Simulation summary

When Mo incorporated on the Cu sublattice in orthorhombic CuO2Sr (Cmcm) (substitution level 1/8) is calculated with PBEsol (remark: doubtful), the net spin magnetisation per cell is 0.050 Bohr magnetons. We ran HSE06+D3(BJ) on Cl incorporated on the Se sublattice (site 2 of 3) in monoclinic HfSSe3Zr (P2/m) (substitution level 1/12) (remark: doubtful) and found that its net spin magnetisation per cell is 0.250 Bohr magnetons and its highest spin moment of any atom is 0.063 Bohr magnetons. When Pt substituting for Ta in double perovskite Sr2AlTaO6 (Fm-3m) (1 in 4) is calculated with HSE06, the net spin magnetisation per cell is 1 Bohr magnetons and the highest spin moment of any atom is 0.445 Bohr magnetons. When Au incorporated on the Te sublattice (6-fold site) in rhombohedral O9Te4 (R-3) (substitution level 1/8) is calculated with SCAN+rVV10, the net spin magnetisation per cell is 1 Bohr magnetons and the highest spin moment of any atom is 0.086 Bohr magnetons. We ran r²SCAN+rVV10 on Ti substituting for Fe in Fr2NaFeCl6 (Fm-3m) (1 in 4) (remark: doubtful: the moment doesn't fit the electron count, so bands are partly filled on this k-mesh) and found that its net spin magnetisation per cell is 14.52 Bohr magnetons and its highest spin moment of any atom is 3.995 Bohr magnetons. We ran WC on the neutral Li interstitial in tetragonal AgAsCuO4 (I-4) (cell size N_atoms = 28) and found that its net spin magnetisation per cell is 2.926 Bohr magnetons and its highest spin moment of any atom is 0.441 Bohr magnetons. We ran r2SCAN on Cr substituting for P in Ag3PSe4 (Pmn21) (1 in 4) and found that its net spin magnetisation per cell is 1.001 Bohr magnetons and its highest spin moment of any atom is 2.022 Bohr magnetons. We ran HSE12 on Cr incorporated on the Ca sublattice in orthorhombic CaO4Ti2 (Cmcm) (substitution level 1/6) and found that its net spin magnetisation per cell is 4 Bohr magnetons and its highest spin moment of any atom is 3.210 Bohr magnetons. When Rh incorporated on the Si sublattice in β-N4Si3 (substitution level 1/18) is calculated with mBJ, the net spin magnetisation per cell is 1 Bohr magnetons and the highest spin moment of any atom is 0.538 Bohr magnetons. When Cu incorporated on the vanadium sublattice in scheelite LuO4V (substitution level 1/4) is calculated with WC, the net spin magnetisation per cell is 2.001 Bohr magnetons and the highest spin moment of any atom is 0.477 Bohr magnetons. We ran HSE06 on Pb incorporated on the Cr sublattice in rhombohedral Al3CrO8Zn2 (R-3m) (substitution level 1/4) (remark: doubtful: two programs disagree under PBEsol) and found that its net spin magnetisation per cell is 8 Bohr magnetons. When Mn incorporated on the Hg sublattice in cinnabar-type HgO (substitution level 1/12) is calculated with BEEF-vdW (remark: doubtful: the moment doesn't fit the electron count, so bands are partly filled on this k-mesh), the net spin magnetisation per cell is 4.558 Bohr magnetons and the highest spin moment of any atom is 4.010 Bohr magnetons.